Calculated properties

Ti4Ta4SiGe3 (Amm2), on the lattice of Zr4Ta4SiGe3 | rMS-RPBEl | density of states within about 0.4 eV of the Fermi level: 0.633 states/eV per atom
γ''-NbNi3 (I4/mmm) | PBEsol+SOC | density of states within about 0.4 eV of the Fermi level: 0.529 states/eV per atom
CdZn4S2Te3 (R3m) | r²SCAN | energy of formation: -0.7 eV per atom
tetragonal titanium vanadium silicide (Ti2VSi2) (P4/mbm), +1% [110] uniaxial strain | BEEF-vdW | density of states within about 0.2 eV of the Fermi level: 0.573 states/eV per atom | energy relative to the unstrained cell: 1.186 meV/atom | uniaxial stress, positive in tension: 2.564 GPa
wolframite-type magnesium molybdate | LDA | hole mass (harmonic mean over directions): 2.841 m_e
hexagonal cadmium manganese telluride (Cd2MnTe3) (P63mc) | SOGGA (remark: not the ground state) | volume: 33 Å³ per atom
LuSi (Cmcm), on the lattice of ScSi | LDA | density of states within about 0.2 eV of the Fermi level: 0.446 states/eV per atom | mean Fermi velocity: 4.997 10⁵ m/s
Ti3W2 (R-3m) | BEEF-vdW | density of states within about 0.2 eV of the Fermi level: 1.280 states/eV per atom